Computed values

At the TASK level, Cu_Ga with added H near the a-SiO₂/a-InGaZnO₄ interface (2.8 Å into the a-InGaZnO₄ from interface 1) (remark: one site in one model; shallow levels aren't counted) shows a stable defect charge at EF − EV = 0, with EV that of a-InGaZnO₄ of 1 e and a stable defect charge for the Fermi level at the bottom of the conduction band of amorphous InGaZnO₄ of -1 e.